Task: estimate the rev-vdW-DF2 result for Nb2CN (space group P-3m1) (+1.5% biaxial strain in the (10-10) plane, other dimensions held).
Answer: calculated band gap 0.00 eV

Q: What does HSE06 hybrid DFT give for Hf3Ga2 (space group P4/mbm) (+1% biaxial strain in the (001) plane)?
A: The volume is 19.4 Å³/atom.

Task: estimate the GGA-PBEsol result for Ta2Nb2SiC2 (space group R3m) (R3m order with 29% unlike pairs).
Answer: calculated band gap 0.00 eV

Q: What does DFT-LDA give for SnHfS3Te (space group P3m1) (on the lattice of SnPtS3Te)?
A: The calculated band gap is 0.00 eV.

Q: What does GGA-PBEsol give for VTe (space group Cmcm)?
A: The lattice constant a is 4.206 Å, the lattice constant b is 7.225 Å, the lattice constant c is 5.452 Å, the density is 7.158 g/cm³, the mean distance to the nearest neighbour is 2.750 Å and the shortest distance from V to its first shell of neighbours is 2.726 Å.

Task: estimate the HSE06 hybrid DFT result for Mg2MnCdSeTe3 (space group Pm) (remark: not the ground state).
Answer: calculated band gap 2.11 eV

Q: What does r2SCAN meta-GGA give for Co2C (space group Pnnm) (-1.5% uniaxial strain along [100])?
A: The longest distance from Co to its first shell of neighbours is 1.890 Å and the mean transverse strain is 0.533 %.

Q: What does GGA-PBEsol give for PtIrCu2Al2 (space group Fmm2)?
A: The volume is 14.1 Å³/atom.

Task: estimate the DFT-LDA result for AgF2H (space group R-3m) (+2% biaxial strain in the (0001) plane, other dimensions held).
Answer: energy relative to the unstrained cell 3.666 meV/atom and mean in-plane stress, positive in tension 2.112 GPa

Q: What does SevenNet-0 (machine-learned potential) give for In3Al2AsSb4 (space group Imm2)?
A: The lowest optical phonon at the zone centre (negative if imaginary) is 33.68 cm⁻¹.

Q: What does MACE-MPA-0 (machine-learned potential) give for Ba2GaSnAs (space group P21/m) (remark: without LO-TO splitting)?
A: The highest zone-center phonon is 233 cm-1.

Q: What does GGA-PBEsol give for Zr6AuBi2 (space group P-62m)?
A: The formation energy is -0.44 eV/atom.

Q: What does SevenNet-l3i5 (machine-learned potential) give for CO2 (space group P42/mnm)?
A: The energy relative to the Cc structure is 735.5 meV/atom.

Q: What does r2SCAN meta-GGA give for SrPd4O8 (space group R-3m) (remark: doubtful: the cells may be in different spin or electronic states, so their differences needn't come from the stated change)?
A: The density of states within about 0.4 eV of the Fermi level is 0.788 states/eV per atom.

Q: What does GGA-PBEsol give for VWZn (space group P3m1) (+2% biaxial strain in the (11-20) plane, other dimensions held)?
A: The density of states within about 0.2 eV of the Fermi level is 0.818 states/eV per atom, the mean Fermi velocity is 2.870 10⁵ m/s, the energy relative to the unstrained cell is 16.52 meV/atom and the mean in-plane stress, positive in tension is 8.916 GPa.

Task: estimate the vdW-DF-cx result for stannite-type Cu2CoSnSe4 (remark: doubtful: it includes the strain energy of another functional's geometry).
Answer: formation energy -0.17 eV/atom